{"compound": "gas-phase dissociative ionization e⁻ + SiEt(NMe2) → SiEt⁺ + NMe2 + 2 e⁻", "method": "B2GP-PLYP-D3(BJ)//ωB97X-D3(BJ)", "remark": "not checked against measurements", "thermochemical threshold energy at 0 K [eV]": 10.77}
{"compound": "Mo(110) slab with a p(2×1) array of O adatoms in threefold-coordinated hollows (½ monolayer)", "system": "surface Mo atom (bonded to H, O and 10 Mo; 1.2 Å below the adsorbate-free surface's top heavy atom) beside reacted H2S (split into SH (on Mo) and H (on Mo)), adsorption density 0.89 nm⁻²", "method": "r²SCAN ΔSCF on r²SCAN+rVV10 geometries", "remark": "other products may be lower", "core-level Mo 3d5/2 binding energy (from the Fermi level, calibrated to one measured line) [eV]": 228.08, "core-level Mo 3d5/2 binding-energy shift (relative to the substrate's own line) [eV]": 0.18, "initial-state part of the Mo 3d5/2 shift (relative to the substrate's own line) [eV]": 0.28, "final-state (screening) part of the Mo 3d5/2 shift (relative to the substrate's own line) [eV]": -0.10}
{"compound": "(201) twinning interface in monoclinic HfO2", "method": "r2SCAN meta-GGA", "remark": "from thin grains and few k-points, so it can be tenths of an eV off; the two grains' band edges are offset, which narrows the gap", "highest occupied level relative to the bulk valence band maximum [eV]": -0.02, "lowest empty level relative to the bulk conduction band minimum [eV]": 0.18}
{"compound": "Co/Si-terminated CoSi2(110) with one Si atom in the outermost plane replaced by W", "system": "relaxed W position: off-site", "method": "r²SCAN+rVV10 on rescaled rev-vdW-DF2 geometries", "remark": "the same calculation in rev-vdW-DF2 missed its lab check on pure metals", "substitution energy (W taken from solid W, Si returned to solid Si) [eV]": 1.96, "segregation energy (from the like site 3.8 Å deep, negative if this site is favored) [eV]": 0.80}
{"compound": "amorphous indium gallium zinc oxide with an atomic ratio of In:Ga:Zn = 10:1:1", "system": "O atom (neighbours In at 2.02 Å (which has 5 O), In at 2.04 Å (5 O), In at 2.15 Å (4 O); 3.19 Å from the defect) at an O vacancy (charge 0; the missing O was bonded to 2 In and 1 Ga; nearest metals In at 1.7 Å, In at 1.8 Å, Ga at 2.2 Å, In at 3.6 Å and Zn at 3.8 Å), 1 eV broadening applied, energy calibrant: measured ZnO peak", "method": "r²SCAN with half a core hole", "remark": "such values missed their lab check; a learned potential made the glass; it may ionize in a larger cell", "onset of the O K-edge absorption (where the cross-section reaches 0.25 Mb) [eV]": 531.10, "centroid of the O K-edge absorption (over 528 to 548 eV) [eV]": 538.52, "peak energy of the O K-edge absorption (1st of 4 peaks) [eV]": 533.9, "peak energy of the O K-edge absorption (2nd of 4 peaks) [eV]": 537.6, "peak energy of the O K-edge absorption (3rd of 4 peaks) [eV]": 539.8, "peak energy of the O K-edge absorption (4th of 4 peaks) [eV]": 545.9}
{"compound": "tetragonal (P42/nmc) phase of ZrO2 doped with Cr on 12.5% of cation sites, with 3.12% of the O sites vacant for charge compensation", "system": "zero external stress, random alloy modelled by one Zr28Cr4O62 SQS", "method": "r²SCAN+rVV10", "remark": "this method missed its lab check; the tetragonal cell is distorted, and is tetragonal only on average", "mean static permittivity (at fixed strain)": 26.6, "lowest principal static permittivity (at fixed strain)": 22.7, "middle principal static permittivity (at fixed strain)": 26.6, "highest principal static permittivity (at fixed strain)": 30.6}
{"compound": "amorphous MoO3 with 4.1 OH per nm² (a model of molybdenum's native oxide)", "system": "HfCl4 adsorbed on a full inhibitor layer of acetylacetone (enol) (bound by Hacac + OH* → C5H7O2* + H2O; 4.1 per nm²), 1.46 nm² cell", "method": "HSE06-D3(BJ)//r²SCAN+rVV10", "remark": "not checked against measurements; one patch of a glass that a learned potential made; the inhibitor has turned some surface atoms into loose molecules, and may etch", "molecular adsorption energy (negative if bound) [eV]": -1.45}
{"compound": "decomposition CNH* → CN* + H* over MnP-structured RhSi (011), Si termination, axes b < a < c", "method": "r²SCAN+rVV10//rev-vdW-DF2", "remark": "the same calculation in rev-vdW-DF2 missed its lab check", "activation barrier from the adsorbed reactant [eV]": 0.89}
{"compound": "SiCl(CH3)2* → SiClCH3* + CH3* on Cu(111)", "method": "optB88-vdW//rev-vdW-DF2", "remark": "not checked against measurements", "reaction energy (each species adsorbed separately) [eV]": 0.96}
{"compound": "aqueous conversion of [Cu(CH4N2S)(H2O)3]⁺ (distorted tetrahedral, singlet, ligand bound by 1 S) to [Cu(CH4N2S)(H2O)]⁺ (linear, singlet, ligand bound by 1 S)", "system": "balanced by liquid water; ligand, in any protonation state: thiourea", "method": "r²SCAN-D4/SMD//B3LYP-D4 with no outer waters", "remark": "not checked against measurements", "standard Gibbs energy change at 25 °C [kJ/mol]": 1.6}
{"compound": "H interstitial in amorphous Ga-Zn-O (Ga:Zn = 2:1)", "system": "168-atom supercell, sample 8", "method": "HSE06 + transition-state theory with r²SCAN prefactors", "remark": "a learned potential made the glass; the activation energy is too high, to judge by measurements", "activation energy of the defect's diffusivity (charge +1, 100 to 400 °C) [eV]": 1.19, "log10 of the diffusivity's Arrhenius prefactor in cm²/s (charge +1, 100 to 400 °C)": -1.9}
{"compound": "conversion of HF and SiH(GeH3)2(SiH3) to SiF(GeH3)2(SiH3) and H2 in an aqueous medium", "system": "pure water as a continuum only, non-dissociated solutes at 1 mol/L", "method": "LC-ωPBE-D3(BJ)/SMD//B3LYP-D4", "remark": "checked against only a few measurements; the continuum hydrates HF too weakly", "Gibbs energy of reaction at 25 °C [kJ/mol]": -63.5}
{"compound": "gas-phase reaction Si(CH3)3(NHSi(CH3)3) + SiH3NHSiH3 → Si(CH3)3(N(SiH3)2) + Si(CH3)3(NH2)", "system": "second reactant: a molecular model of an imide bridge; surface modeled: silicon nitride", "method": "transition-state theory with Eckart tunneling on r²SCAN-D4//ωB97X-D3(BJ)", "remark": "not checked against measurements", "log10 of the rate constant in cm³ molecule⁻¹ s⁻¹ (100 °C, high-pressure limit)": -36.5, "log10 of the rate constant in cm³ molecule⁻¹ s⁻¹ (200 °C, high-pressure limit)": -32.4, "log10 of the rate constant in cm³ molecule⁻¹ s⁻¹ (300 °C, high-pressure limit)": -29.8, "log10 of the rate constant in cm³ molecule⁻¹ s⁻¹ (400 °C, high-pressure limit)": -27.9}
{"compound": "the product complex of the gas-phase ligand exchange TiCl4 + Zn(C2H5)2 → Ti(C2H5)Cl3 + Zn(C2H5)Cl", "system": "singlet", "method": "ωB97M-V//ωB97X-D3(BJ)", "remark": "not checked against measurements", "enthalpy at 298 K relative to the separated reactants [kJ/mol]": -74.6}
{"compound": "CH3N* dissociation to CH3* + N* at the (111) surface of rhodium", "method": "optB88-vdW//rev-vdW-DF2", "remark": "not checked against measurements", "reaction energy (each species adsorbed separately) [eV]": 0.47}
{"compound": "1.3×10²¹ cm⁻³ Te-doped SiC (polytype 4H, P63mc, Si-site dopant fraction 2.78%)", "system": "periodic array of neutral dopants, site beside 4 C (quasi-cubic), at the undoped r2SCAN lattice, site symmetry m", "method": "r2SCAN meta-GGA", "remark": "not checked against measurements; another form is close in energy, and other methods may prefer it", "lattice strain along c if the cell were freed [%]": 0.697, "lattice strain perpendicular to c if the cell were freed [%]": 0.392, "linear lattice strain per dopant density [Å³]": 3.67, "calculated change in the band gap from the dopants' lattice strain alone [eV]": -0.015}
{"compound": "nickel monosilicide (NiSi)", "space_group": "Pnma", "system": "Ga diffusing interstitially, short axis b, intermediate axis a, long axis c", "method": "r2SCAN meta-GGA", "Bader charge of Ga (at the transition state) [e]": 0.24, "magnetic moment of Ga (at the transition state) [μB]": 0.0, "relaxation volume (at the transition state) [Å³]": 21.0, "shortest Ga-Ni distance (at the transition state) [Å]": 2.22, "shortest Ga-Si distance (at the transition state) [Å]": 2.33}
{"compound": "4H-carborundum", "system": "W interstitial (W(i)), 4H polytype, charge +1, spin 1/2, about C3v symmetry, nucleus: Si with 4 C at 1.86 to 1.89 Å, 4.93 Å from the atom with the most spin, mean of 3 alike", "method": "r²SCAN on HSE06 geometries", "remark": "the isotropic part lacks core polarization", "isotropic ²⁹Si hyperfine coupling a [MHz]": -6.93, "axial ²⁹Si hyperfine coupling b (A∥ = a + 2b) [MHz]": -0.40}
{"compound": "polar o-ZrO2 with 6.25% of the cations replaced by Y and 1.56% of the O sites left vacant as compensation", "system": "(001) film, biaxial strain ε = +3%, one quasi-random cation arrangement in a Zr30Y2O63 cell", "method": "r²SCAN+rVV10", "remark": "not checked against measurements", "lattice constant a [Å]": 5.439, "lattice constant b [Å]": 5.229, "lattice constant c [Å]": 5.027}
{"compound": "gas-phase reaction Te(NEtMe)2 → Te(NHMe)(NEtMe) + C2H4", "method": "PBE0-D3(BJ)", "magnitude of the transition state's imaginary frequency [cm-1]": 1173, "C-H distance in the transition state (breaking bond) [Å]": 1.678, "N-C distance in the transition state (breaking bond) [Å]": 1.539, "N-H distance in the transition state (forming bond) [Å]": 1.158}
{"compound": "H atom transfer from adsorbed SiHF2 to the Si-terminated C54-TiSi2(111) surface, leaving SiF2*", "method": "RPBE//rev-vdW-DF2", "remark": "not checked against measurements", "reaction energy (each species adsorbed separately) [eV]": -0.05}
{"compound": "TiAl3", "space_group": "I4/mmm", "system": "Na migration by the vacancy mechanism, on Al's site, paired with a vacancy of Al", "method": "PBEsol on r²SCAN geometries", "remark": "not checked against measurements; an upper bound; activation energies built on it missed their lab check", "migration barrier (within the (001) plane) [eV]": 0.97, "upper bound on the migration barrier (in all three dimensions) [eV]": 1.46, "top of the highest hop in which the guest moves (above the lowest guest-vacancy pair) [eV]": 0.17}
{"compound": "MnOF + F channel of gas-phase MnOF2 dissociation", "method": "B2GP-PLYP-D3(BJ)//ωB97X-D3(BJ)", "remark": "not checked against measurements; spin-contaminated", "bond dissociation energy at 0 K [eV]": 3.42}
{"compound": "cuprite (dicopper oxide)", "system": "Mg replacing Cu (MgCu)", "method": "DD-RSH-CAM", "distance from the Mg atom to its nearest neighbour, O (charge +1) [Å]": 1.86, "displacement of the Mg atom from the lattice site (charge +1) [Å]": 0.01, "distance from the Mg atom to its nearest neighbour, O (charge 0) [Å]": 1.89, "displacement of the Mg atom from the lattice site (charge 0) [Å]": 0.01}
{"compound": "monoclinic ZrO2", "space_group": "P21/c", "system": "Mo on Zr's site, net spin 1 μB at charge +1 and 2 μB at charge 0", "method": "DD-r²SCAN", "remark": "such values missed their lab check", "relaxation energy (charge +1, from the geometry of charge 0) [eV]": 1.01, "Huang Rhys factor (charge +1, from the geometry of charge 0)": 19, "effective phonon energy (charge +1, along the +1/0 configuration coordinate) [meV]": 48, "relaxation energy (charge 0, from the geometry of charge +1) [eV]": 1.09, "Huang Rhys factor (charge 0, from the geometry of charge +1)": 21, "effective phonon energy (charge 0, along the +1/0 configuration coordinate) [meV]": 47}
{"compound": "fluorinated wurtzite ZnO(10-10), with 11.9 F per nm²", "system": "reaction Zn* + 2 F* + 2 THF(g) → Zn vacancy + ZnF2(THF)2(g) at a top Zn atom (originally bonded to 4 F and 1 O), 1.34 nm² cell", "method": "HSE06-D3(BJ)//r²SCAN+rVV10", "remark": "not checked against measurements; the surface is metastable, as it has a lower form", "overall reaction energy per atom removed [eV]": 1.09}
{"compound": "cleavage of adsorbed Si2H6 into 2 surface-bound SiH3 fragments on the silicon-terminated (011) surface of IrSi (unit cell with b < a < c)", "method": "optB88-vdW//rev-vdW-DF2", "remark": "not checked against measurements", "reaction energy (each species adsorbed separately) [eV]": -2.22}
{"compound": "amorphous InZnO_x (In/Zn = 1/1)", "system": "Zn atom (neighbours O at 1.96, 1.97 and 2.01 Å; H at 1.75 Å; nearest metal Zn at 2.74 Å; 1.75 Å from the defect) at an O vacancy holding one H (charge +1; as H on metal; the missing O was bonded to 1 In and 3 Zn; nearest metals Zn at 1.9 Å, Zn at 2.0 Å, Zn at 2.2 Å, In at 2.4 Å and Zn at 3.0 Å)", "method": "LAK on r²SCAN geometries", "remark": "such values missed their lab check; a learned potential made the glass", "quadrupole coupling C_Q of ⁶⁷Zn [MHz]": 25.1, "field-gradient asymmetry η": 0.62}
{"compound": "gas-phase reaction NHNH → H2 + N2", "method": "PBE0-D3(BJ)", "remark": "not checked against measurements", "reaction enthalpy at 298 K [kJ/mol]": -167.3, "reaction entropy at 298 K and 1 bar [J/(mol K)]": 104}
{"compound": "single gas-phase pair of neutral C and I atoms", "system": "lowest-lying state found, measured from the free-atom dissociation limit", "method": "scalar-relativistic r²SCAN", "remark": "not checked against measurements; the basis may hold a barely bound electron too tightly", "interaction energy (0.15 Å apart) [eV]": 10403.8}
{"compound": "clean TiN (100) facet", "system": "reaction [C5H7O2]* + MoOCl4 → Cl* + [C5H7O2]MoOCl3* at a full inhibitor layer of acetylacetone (enol) (bound by Hacac → C5H7O2* + ½ H2; 3.4 per nm²), 1.78 nm² periodic slab model", "method": "rev-vdW-DF2//r²SCAN+rVV10", "remark": "not checked against measurements; the top may be a constrained point on the way into the layer", "transition-state energy (relative to the separated reactants) [eV]": 0.18}
{"compound": "Si3N4 on Si(001)", "system": "N atom (bonded to 2 Si at 1.63 to 1.65 Å with an angle of 127°; 0.0 Å from the defect's centre; 0.3 Å into the amorphous Si3N4 from the interface) at an N dangling bond (backed by two Si) (charge -1; 0.3 Å into the amorphous Si3N4 from the interface) in a stack", "method": "PBEsol ΔSCF on HSE06 geometries", "remark": "atoms' shifts narrowly missed their lab check; one small model of the interface", "core-level N 1s binding-energy shift (relative to the mean line inside the amorphous Si3N4 without the defect) [eV]": -2.41, "initial-state part of the N 1s shift (relative to the mean line inside the amorphous Si3N4 without the defect) [eV]": -1.83, "final-state (screening) part of the N 1s shift (relative to the mean line inside the amorphous Si3N4 without the defect) [eV]": -0.58}